Computed values

Task: estimate the HSE03 result for Pb2RuTaO6 (Pmm2, no. 25).
Answer: calculated energy band gap 0.0 eV

Q: What does PBE give for AuCuCo2As2 (P-4m2)?
A: The average volume per atom is 15 Å3/atom.

Q: What does PBEsol give for Cd5S2Se2Te (I-4m2, no. 119) ((100) in-plane biaxial strain of +1.5%, no out-of-plane cell relaxation)?
A: The mean nearest-neighbour distance is 2.624 Å, the shortest S–X distance (X in the first shell) is 2.574 Å and the longest S–X distance (X = first-shell neighbor) is 2.587 Å.

Q: What does LAK give for FeSbAs (Pmn2_1, no. 31) ((001)-plane biaxial strain: +1%)?
A: The calculated lowest direct bandgap is 0.625 eV.

Q: What does PBEsol give for TiTaCoAl (Pmmm, no. 47) (strained +1.12% in shear between [001] and [100])?
A: The density of states within about 0.2 eV of the Fermi energy is 1.049 states/eV per atom and the mean Fermi speed is 3.393 10⁵ m/s.

Q: What does PET-OMat-S (machine-learned potential) give for Ir2Pt2GeSi3 (Pm, no. 6) ((001)-plane biaxial strain: +1%)?
A: The average volume per atom is 15 Å3/atom.

Task: estimate the LDA result for PbCuO2 (P4/mmm, no. 123).
Answer: average volume per atom 13 Å3/atom

Task: estimate the MACE-MPA-0 (machine-learned potential) result for Sc2YN3 (Immm, no. 71).
Answer: bulk modulus B_0 188 GPa